Simulation summary

Task: estimate the HSE result for In1 Pd6 V1 [P4/mmm].
Answer: energy of formation -0.5 eV/atom

Q: What does BEEF-vdW give for Cd1 Hg4 Se2 Te4 Zn1 [C2] (remark: doubtful: it includes the strain energy of another functional's geometry)?
A: The energy of formation is -0.1 eV/atom.

Q: What does BEEF-vdW give for BiAlCl6 [R-3]?
A: The energy of formation is -1.3 eV/atom.

Task: estimate the PET-OMat-S (machine-learned potential) result for Al4 Co1 Ni1 [P3m1].
Answer: energy of formation -0.2 eV/atom